Calculated properties

Crystal, Symmetry, Functional, Result
ScSbTe3, R3m, HSE06 hybrid DFT, theoretical Eg 1.1 eV
MgZr2N3(001) surface, "Immm, orthorhombic", r2SCAN meta-GGA, work function Φ 2.1 eV